First-principles data

C11b Hf₂Cu by GGA-PBE (remark: doubtful: it includes the strain energy of another functional's geometry) → ΔH_f -0.16 eV atom⁻¹